crystal & system & method & result \\
\hline
second transition state in the aqueous oxidation of the Si-Si bond of SiH(SiH3)(OH)-SiH3 (a cluster model of silicon) by HO2⁻ & 3 further explicit waters, etchant at 1 mol/L, multistep oxidation; at this point: Si-O forms, Si-Si breaks, O-O breaks and H transfer & B3LYP-D4/C-PCM & Si-Si distance (bond to the leaving group) 2.511 Å; magnitude of the imaginary frequency 302 cm-1 \\
the second intermediate in the aqueous oxidation of the Si-Si bond of SiH2F-SiH3 (a cluster model of silicon) by HO2⁻ & 3 further explicit waters, etchant at 1 mol/L, multistep oxidation; at this point: adduct & B3LYP-D4/C-PCM & Si-Si distance (bond to the leaving group) 2.361 Å; Si-O distance (new bond) 1.853 Å; angle between the new bond and the bond to the leaving group 94 degrees \\
first transition state in the aqueous oxidation of the Si-Si bond of SiH2(SiH3)-SiH3 (a cluster model of silicon) by H2O2 with F⁻ & 3 further explicit waters, etchant at 1 mol/L, its parts already together, multistep oxidation; at this point: Si-O forms and 2 H transfers & B3LYP-D4/C-PCM & Si-Si distance (bond to the leaving group) 2.349 Å; magnitude of the imaginary frequency 116 cm-1 \\
the second transition state in the aqueous cleavage of the Si-Si bond of SiH(SiH3)F-SiH3 (a cluster model of silicon) by water & 3 further explicit waters, in pure water, associative path; at this point: Si-Si breaks and 2 H transfers & B3LYP-D4/C-PCM & Si-Si distance (bond to the leaving group) 3.409 Å; magnitude of the imaginary frequency 292 cm-1 \\
first transition state in the aqueous cleavage of the Si-Si bond of Si(OH)3-SiH3 (a cluster model of silicon) by OH⁻ & 3 further explicit waters, etchant at 1 mol/L, associative path; at this point: Si-O forms and H transfer & B3LYP-D4/C-PCM & Si-Si distance (bond to the leaving group) 2.330 Å; magnitude of the imaginary frequency 131 cm-1; Si-O distance (forming bond) 2.446 Å; angle between the forming bond and the bond to the leaving group 76 degrees \\
the first intermediate in the aqueous oxidation of the Si-Si bond of SiH2(OH)-SiH(SiH3)2 (a cluster model of silicon) by peracetic acid & 3 further explicit waters, etchant at 1 mol/L, multistep oxidation; at this point: adduct & B3LYP-D4/C-PCM & Si-Si distance (bond to the leaving group) 2.382 Å \\
the third transition state in the aqueous oxidation of the Si-Si bond of SiF3-SiH3 (a cluster model of silicon) by H2O2 & 3 further explicit waters, etchant at 1 mol/L, multistep oxidation; at this point: Si-O forms, Si-Si breaks, O-O breaks and H transfer & B3LYP-D4/C-PCM & Si-Si distance (bond to the leaving group) 2.443 Å; magnitude of the imaginary frequency 394 cm-1 \\
second intermediate in the aqueous cleavage of the Si-Si bond of SiH2(OH)-SiH2SiH3 (a cluster model of silicon) by OH⁻ & 3 further explicit waters, etchant at 1 mol/L, associative path; at this point: with the bond broken and a new group on the center & B3LYP-D4/C-PCM & Si-Si distance (bond to the leaving group) 4.138 Å \\
second intermediate in the aqueous cleavage of the Si-Si bond of Si(OH)3-SiH3 (a cluster model of silicon) by water (helped by ethylenediamine) & 3 further explicit waters, etchant at 1 mol/L, associative path; at this point: with the bond broken and a new group on the center & B3LYP-D4/C-PCM & Si-Si distance (bond to the leaving group) 4.460 Å \\
the first transition state in the aqueous cleavage of the Si-Si bond of SiH2(OH)-SiH2F (a cluster model of silicon) by water & 3 further explicit waters, in pure water, associative path; at this point: Si-O forms and 2 H transfers & B3LYP-D4/C-PCM & Si-Si distance (bond to the leaving group) 2.319 Å; magnitude of the imaginary frequency 600 cm-1; Si-O distance (forming bond) 1.819 Å; angle between the forming bond and the bond to the leaving group 101 degrees \\
the intermediate in the aqueous cleavage of the Si-Si bond of Si(OH)3-SiH3 (a cluster model of silicon) by F⁻ & 1 further explicit water, etchant at 1 mol/L, associative path; at this point: adduct & B3LYP-D4/C-PCM & Si-Si distance (bond to the leaving group) 2.356 Å; Si-F distance (new bond) 1.801 Å; angle between the new bond and the bond to the leaving group 85 degrees \\
intermediate in the aqueous oxidation of the Si-Si bond of SiH(SiH3)2-SiH3 (a cluster model of silicon) by H2O2 with F⁻ & 3 further explicit waters, etchant at 1 mol/L, its parts already together, multistep oxidation; at this point: with the bond whole & B3LYP-D4/C-PCM & Si-Si distance (bond to the leaving group) 2.370 Å \\
third transition state in the aqueous cleavage of the Si-Si bond of SiH2-SiH2 in the ring SiH2(SiH2)3 (a cluster model of amorphous silicon) by HF & 3 further explicit waters, etchant at 1 mol/L, associative path; at this point: 2 H transfers & B3LYP-D4/C-PCM & Si-Si distance (bond to the leaving group) 4.609 Å; magnitude of the imaginary frequency 559 cm-1 \\
aqueous Si(OH)2-Si on an edge of a ten-atom cage cut from silicon and capped with H, as on a (100) face & before any attack on the bond shown by the dash & B3LYP-D4/C-PCM & Si-Si distance (bond to the leaving group) 2.355 Å \\
the second intermediate in the aqueous oxidation of the Si-Si bond of Si(OH)3-SiH3 (a cluster model of silicon) by H2O2 with HCl & 3 further explicit waters, etchant at 1 mol/L, its parts already together, multistep oxidation; at this point: adduct & B3LYP-D4/C-PCM & Si-Si distance (bond to the leaving group) 2.350 Å \\
the intermediate in the aqueous oxidation of the Si-Si bond of Si(SiH3)F2-SiH3 (a cluster model of silicon) by Cl2 & 3 further explicit waters, etchant at 1 mol/L, multistep oxidation; at this point: adduct & B3LYP-D4/C-PCM & Si-Si distance (bond to the leaving group) 2.356 Å; Si-O distance (new bond) 1.720 Å; angle between the new bond and the bond to the leaving group 117 degrees \\